## BeTa (130) (Cmcm)
r2SCAN results
surface energy: 3.0 J/m2

## zincite (zinc monoxide), (10-10) slab
r2SCAN results
surface energy: 1.1 J/m2